First-principles data

| Formula | Space group | System | Functional | Result |
|---|---|---|---|---|
| Co1 Fe5 Ni2 | Cmm2 | (010) face, film thickness 5.8 Å | PBEsol | surface energy 2.68 J/m2 |
| Hg1 Na1 | - | thin film exposing the (001) face, ~8 Å thick, outermost Hg replaced by Pb | LDA | work function 3.62 eV |
| Cd1 Mg3 O6 Zn2 | P1 | neutral Vac$_{O}$ defect (site 1 of 6), 24-atom cell, chemical potentials of the pure elements | MACE-MPA-0 (machine-learned potential) | defect formation energy 5.15 eV |
| Ca1 Li1 N1 | Pnma | neutral Vac$_{Ca}$ defect, supercell size: 24 atoms | PBEsol | net spin moment of the cell 2 μB; largest spin moment on one atom 0.353 μB |